Calculated properties

Task: estimate the r2SCAN+rVV10 result for RbKIn2Br4 (space group P2/m).
Answer: volume 37 Å³/atom

Task: estimate the r2SCAN+U result for LaFePoO6 (space group P-31c).
Answer: largest spin moment within a sphere 4.02 μB

Task: estimate the r2SCAN+U result for Rb2U3NpO12 (space group C2/m).
Answer: magnetisation 0.033 T

Task: estimate the r2SCAN result for ZrMoMn (space group Imma).
Answer: energy of formation -0.1 eV/atom